[DFT-r2SCAN] monoclinic ZnAu2O4 [C2/c], species: O2: energy cost of O2 loss = 0.48 eV per molecule, weight fraction released as O2 in the first step = 9.2 %
[r²SCAN+U] monoclinic Li3NiMnO5 [C2/m], species: O2: energy cost of O2 loss = 2.13 eV per molecule, weight fraction released as O2 in the first step = 3.7 %